Computed values

ZnThBr6 (C2/m, no. 12); PET-MAD-S 1.6+D3(BJ) (machine-learned potential); lowest zone-center optical phonon frequency (negative if imaginary) 28.04 cm^-1
InTe (Fm-3m, no. 225), biaxial ε∥ = -1.2%, (111) plane; MACE-MPA-0 (machine-learned potential) (remark: without LO-TO splitting); maximum zone-center phonon frequency (no LO-TO splitting) 72 cm^-1